Simulation summary

Within HISS, Cu on the Y site in bixbyite yttria (on the Y site with 6 O neighbours at a mean 2.28 Å, net spin 2 μB at charge 0 and 1 μB at charge -1, in a metastable form at charge -1) is found to have a mass-weighted displacement ΔQ between the charge states (0/-1) of 3.05 amu^½ Å and a largest displacement of an atom between the charge states (0/-1) of 0.40 Å.

Fe on the Ga site in zinc-blende gallium(III) arsenide (net spin 5 μB at charge 0 and 4 μB at charge -1) was studied in HSE06, where its mass-weighted displacement ΔQ between the charge states (0/-1) equals 1.14 amu^½ Å and its largest displacement of an atom between the charge states (0/-1) equals 0.03 Å.